First-principles data

According to r2SCAN-L, ScSi2 (Fm-3m) has a density of states within about 0.2 eV of the Fermi level of 0.502 states/eV per atom, a mean Fermi velocity of 7.282 10⁵ m/s and an energy relative to the Cmcm structure of 589.5 meV/atom.